{"compound": "V3Ti2Si4", "space_group": "P21/c", "method": "r²SCAN", "bulk modulus [GPa]": 180}
{"compound": "AlPd4La", "space_group": "Cmmm", "method": "r²SCAN", "shear modulus of elasticity [GPa]": 44.7, "Young's modulus [GPa]": 120, "transverse contraction ratio": 0.35, "mass per unit volume [g cm⁻³]": 9.01, "bulk modulus [GPa]": 131, "elastic anisotropy (universal index)": 0.68}